First-principles data

According to DFT (LDA), Sc$_{3}$GeS$_{2}$ (P$\bar{3}$m1, No. 164) has a mean density of states in a window of roughly ±0.4 eV centred on E$_{F}$ of 0.450 states/eV per atom.

At the DFT-r2SCAN level, Si substituting for Ga in NaGaTe2 (I-42d) (1 in 8) shows a substitution energy E$_{sub}$ of 1.99 eV.

According to rev-vdW-DF2, Hf substituting for Zr in 1T-ZrTe2 (P-3m1) (1 in 9) has a substitution energy E$_{sub}$ of 0.24 eV.

At the SCAN+rVV10 level, the (010) face of TaNb$_{2}$ (Cmmm, No. 65) (d$_{slab}$ = 6.9 Å) (remark: doubtful: it includes the strain energy of another functional's geometry) shows a surface formation energy of 2.63 J m-2.

Measurements on bulk TeO2 (P41212) find an optical gap of 3.5 eV. At the DFT-PBEsol level, the (100) surface of alpha-TeO2 (P41212) (9.7 Å film) shows a calculated E$_{g}$ of 2.74 eV.

At the DFT-HSE06 level, YZn$_{2}$Al$_{2}$ (Fmmm, No. 69) shows a mean density of states in a window of roughly ±0.4 eV centred on E$_{F}$ of 0.221 states/eV per atom.

According to HSEsol, the (100) surface of SrAg5In (I-4m2) (10.8 Å film) has a calculated E$_{g}$ of 0.00 eV.

At the r2SCANh level, CsInVCl$_{6}$ (P312, No. 149) (remark: not the ground state) shows a calculated maximum gap around the Fermi energy of 2.465 eV, a calculated electronic gap between occupied and empty levels of 2.465 eV and a largest on-site spin moment of 2.608 μB.

At the r2SCAN+rVV10 level, the (11$\bar{2}$0) face of Be$_{6}$NiZn (R$\bar{3}$m, No. 166) (d$_{slab}$ = 3.7 Å) shows a surface formation energy of 1.91 J m-2.

At the DFT-r2SCAN level, Sr$_{2}$ZnPAs (Cmc2$_{1}$, No. 36) shows a cell volume per atom of 26.3 Å^3/atom.

As measured, SiO2 (amorphous) has a mean surface energy of 0.26 J/m² (296 K, total surface energy, anhydrous, heat of solution). At the WC level, the (101) face of alpha-cristobalite silica (d$_{slab}$ = 8.2 Å) (remark: doubtful: it includes the strain energy of another functional's geometry) shows a surface formation energy of 0.96 J m-2.

At the DFT-HSE06 level, the (010) surface of Pb2Sn2HgS5 (Cm) (6.2 Å film) shows an average distance from each atom to its closest neighbor of 2.524 Å, a distance between the top and bottom atomic planes of the slab of 5.775 Å and a shortest interatomic distance d$_{min}$ of 2.302 Å.

At the DFT-r2SCAN level, the (11$\bar{2}$0) face of SrInAlGe$_{2}$ (P3m1, No. 156) (d$_{slab}$ = 4.4 Å) shows a calculated E$_{g}$ (direct) of 0.634 eV.

According to DFT-r2SCAN, Cd substituting for Co (site 2 of 2) in Co2B2O5 (P-1) (1 in 8) has a total magnetization of the cell of 21 μB and a largest on-site spin moment of 2.663 μB.

At the optB88-vdW level, the (100) face of Rb$_{2}$CaCl$_{2}$I$_{2}$ (I4/mmm, No. 139) (d$_{slab}$ = 13.3 Å) shows an electron affinity (EA) of 1.60 eV.

At the r2SCAN+D3(BJ) level, the (010) face of BaPdCl$_{4}$ (Pbcn, No. 60) (d$_{slab}$ = 18.6 Å) shows an electron affinity (EA) of 4.22 eV.

According to DFT-HSE06, CoAu$_{3}$Ni$_{3}$ (Imm2, No. 44) has a calculated E$_{g}$ of 0.00 eV.

According to DFT-HSE06, the (10-10) surface of Sr2CaO3 (P-3m1) (12.3 Å film) has an electron affinity (EA) of 1.77 eV.

According to DFT-r2SCAN, Sn substituting for Bi in Pd3AuBi2Sb6 (R-3) (1 in 8) has a substitution energy E$_{sub}$ of -0.10 eV.

According to PET-MAD-S 1.6 (machine-learned potential), BaMgAu$_{2}$Al$_{2}$ (P$\bar{3}$m1, No. 164) has an arithmetic mean of the Voigt and Reuss shear moduli of 30.68 GPa, a Hill Young's modulus E$_{H}$ of 79.62 GPa, a C11 of 132.3 GPa, a C12 of 54.37 GPa, a C13 of 31.11 GPa and a C33 of 102.6 GPa.

At the DFT-HSE06 level, a neutral Ca vacancy (site 2 of 2) in Ca$_{4}$Sn$_{3}$GeN$_{8}$ (R$\bar{3}$m, No. 166) (32 atoms/cell) shows a calculated maximum gap around the Fermi energy of 1.778 eV, a calculated electronic gap between occupied and empty levels of 0.000 eV, a total magnetization of the cell of 2 μB and a largest on-site spin moment of 0.207 μB.

At the PET-MAD-S 1.6 (machine-learned potential) level, Mg$_{4}$Sc$_{6}$HfZr (I4/mmm, No. 139) shows an arithmetic mean of the Voigt and Reuss shear moduli of 24.55 GPa, a Hill Young's modulus E$_{H}$ of 63.73 GPa, a highest phonon frequency at q = 0 for the cell used in the calculation of 246.0 1/cm, a ΔH$_{mix}$ relative to Mg$_{2}$Sc$_{3}$Hf (P4/mmm) and Mg$_{2}$Sc$_{3}$Zr (P4/mmm) of -0.270 meV per atom, a Poisson's ratio (Voigt–Reuss–Hill average) of 0.298 and a longitudinal wave velocity of the polycrystalline aggregate of 4.790 km s⁻¹.

At the SevenNet-0 (machine-learned potential) level, a neutral interstitial H atom in MgZn$_{2}$O$_{3}$ (P$\bar{3}$m1, No. 164) (vs. pure elements, 48 atoms/cell) shows a defect formation energy of 1.94 eV.

According to r2SCAN+D3(BJ)-ATM, the (100) face of Na$_{3}$AuO$_{2}$ (P4$_{2}$/mnm, No. 136) (d$_{slab}$ = 14.5 Å) has an electron affinity (EA) of 1.90 eV.